The reaction O-H* + Ru(EtCp)2 → O-Ru(EtCp)* + EtCpH (Ru(EtCp)2 = bis(ethylcyclopentadienyl)ruthenium) at a full inhibitor layer of (dimethylamino)trimethylsilane (bound by SiMe3(NMe2) + H* → SiC3H9* + C2H7N; 2.8 per nm²) on amorphous SiO2 with 4.1 OH per nm² (1.45 nm² cell) was studied in ωB97M-V//r²SCAN+rVV10 (remark: not checked against measurements; a higher saddle may lie on the way; an unconfirmed saddle; one patch of a glass that a learned potential made; the slab has a lower form), where its transition-state level, with the zero of energy at the separated reactants equals 3.50 eV and its ETS − EIS, with the adsorbed state as initial state (IS) equals 4.28 eV. Within rev-vdW-DF2//r²SCAN+rVV10, the reaction [C4H9S]* + SiH2(NEt2)2 → NEt2* + [C4H9S]SiH2(NEt2) (SiH2(NEt2)2 = bis(diethylamino)silane) at a full inhibitor layer of butanethiol (bound by BuSH → C4H9S* + ½ H2; 5.9 per nm²), less one molecule per cell, on pristine Mo(110) (in-plane cell area 1.54 nm²) (remark: not checked against measurements; from a constrained structure, not a true saddle) is found to have a transition-state level, with the zero of energy at the separated reactants of 4.50 eV and an ETS − EIS, with the adsorbed state as initial state (IS) of 5.00 eV. Within r²SCAN+rVV10, the reaction HfCl4 → HfCl3* + Cl* at a full inhibitor layer of thiophene (bound by thiophene → C4H4S*; 2.7 per nm²), less one molecule per cell, on bare W(110) (1.48 nm² cell) (remark: not checked against measurements; an unconfirmed saddle) is found to have a transition-state level, with the zero of energy at the separated reactants of -1.92 eV, an ETS − EIS, with the adsorbed state as initial state (IS) of 0.74 eV and a shift of the transition-state energy by the inhibitor, inhibited less uninhibited surface, each at its best site of 1.11 eV. Within HSE06-D3(BJ)//r²SCAN+rVV10, the reaction [C5H7O2]* + Hf(NMe2)4 → NMe2* + [C5H7O2]Hf(NMe2)3* (Hf(NMe2)4 = tetrakis(dimethylamido)hafnium) at a full inhibitor layer of acetylacetone (enol) (bound by Hacac + OH* → C5H7O2* + H2O; 3.6 per nm²) on amorphous Al₂O₃ surface with an OH density of 7.2 nm⁻² (in-plane cell area 1.11 nm²) (remark: not checked against measurements; a higher saddle may lie on the way; from a constrained structure, not a true saddle; one patch of a glass that a learned potential made; the slab has a lower form) is found to have a transition-state level, with the zero of energy at the separated reactants of 0.95 eV and an ETS − EIS, with the adsorbed state as initial state (IS) of 1.69 eV.